Computed values

[LAK on r2SCAN geometries] low-density amorphous InGaZnO₄ (5.24 g/cm³), O atom (bonded to 2 In and 2 Zn; 3.52 Å from the defect) at an O vacancy (charge +2; the missing O was bonded to 1 In, 2 Ga and 1 Zn; nearest metals Ga at 1.9 Å, Ga at 2.0 Å, Zn at 2.1 Å, In at 2.5 Å and Zn at 3.7 Å) (remark: such values missed their lab check; a learned potential made the glass; includes a lasting rearrangement of the glass): ¹⁷O C_Q = -3.90 MHz
[r2SCAN meta-GGA] amorphous 4:2:3 indium-gallium-zinc oxide, O atom (bonded to 1 In and 3 Zn; 3.15 Å from the defect) at interstitial H (charge +1; as a hydroxyl; nearest metals Ga at 2.3 Å, Zn at 2.4 Å, Ga at 2.8 Å, In at 3.1 Å and Zn at 3.2 Å) (remark: such values missed their lab check; a learned potential made the glass; the sign means little, as η is near 1): ¹⁷O C_Q = 1.88 MHz, η (EFG) = 0.96